{"compound": "BHI₂* dissociation to BHI* + I* at the (321) surface of molybdenum", "method": "rev-vdW-DF2", "remark": "not checked against measurements", "reaction energy with each species adsorbed separately [eV]": -3.20}
{"compound": "Al₂Ba₃Ge₂", "space_group": "Immm, No. 71", "system": "structure optimized with r2SCAN, axes chosen so that c > b > a", "method": "r2SCAN + SOC + Boltzmann transport with a constant mean free path", "remark": "not checked against measurements", "transverse ordinary magnetoresistance Δρ/ρ0 (three-axis mean, B × mean free path = 100 T·nm) [%]": 1.0, "transverse ordinary magnetoresistance Δρ/ρ0 (three-axis mean, B × mean free path = 1000 T·nm) [%]": 43, "three-axis-averaged longitudinal orbital magnetoresistance at Bλ = 100 T·nm [%]": 0.34, "three-axis-averaged longitudinal orbital magnetoresistance at Bλ = 1000 T·nm [%]": 5.1}
{"compound": "PO* → O* + P* on Al-terminated Al₃Ti(110)", "method": "RPBE//rev-vdW-DF2", "remark": "the saddle is mainly another motion than the bond's breaking", "activation energy (Ea) relative to the adsorbed reactant state [eV]": 0.15}
{"compound": "bare amorphous InGaZnO₄ substrate", "system": "surface Zn atom (bonded to 3 O, and to S of the adsorbate; 1.5 Å below the adsorbate-free surface's top heavy atom; one of 2 alike) beside reacted H2S (split into SH (on Zn) and H (on O)), coverage = 0.86/nm2", "method": "HSE06 ΔSCF on r2SCAN+rVV10 geometries", "remark": "its lab check passed, but had no case like this; one small patch, and a learned potential made the glass; other products may be lower", "Zn 2p3/2 binding energy shift relative to the substrate peak [eV]": 0.24}